Calculated properties

DFT-r2SCAN gives tetragonal La₂RuAuC (P4/mmm) a worst-axis ρ0λ of 19.1 ×10⁻¹⁶ Ω m².

r2SCAN shifted to the HSE06 gap predicts that Tl3F4 (R-3m) has a direct-transition absorption onset at α = 1 × 10⁴ cm⁻¹ of 3.87 eV, a theoretical absorption onset energy minus bandgap of 0.07 eV, a direct-transition absorption onset at α = 10 × 10⁴ cm⁻¹ of 4.00 eV, a direct absorption coefficient at 589 nm of 0.00 per μm and a maximum theoretical PV efficiency for a 0.5-micrometer-thick absorber (direct absorption only) of 0.1 %.